First-principles data

- 4H-SiC, silver substituting for silicon (Ag_{Si}), 4H polytype, hexagonal (h) Si site, neutral, 3 unpaired electrons, 1e20 defects/cm³: PBEsol (partly with r2SCAN force constants) + T-matrix and Boltzmann transport (remark: the same calculation in r2SCAN missed its lab check; leaves out scattering by the defect's spin or reorientation; from a small supercell, whose images affect the defect strongly) mode-averaged phonon scattering rate at 2 THz due solely to defect-induced mass disorder 0.85 ns⁻¹, mode-averaged phonon scattering rate at 3 THz due solely to defect-induced mass disorder 6.6 ns⁻¹, mode-averaged phonon scattering rate at 4 THz due solely to defect-induced mass disorder 45 ns⁻¹, mode-averaged phonon scattering rate at 6 THz due solely to defect-induced mass disorder 290 ns⁻¹, mode-averaged phonon scattering rate at 8 THz due solely to defect-induced mass disorder 73 ns⁻¹, mode-averaged phonon scattering rate at 12 THz due solely to defect-induced mass disorder 61 ns⁻¹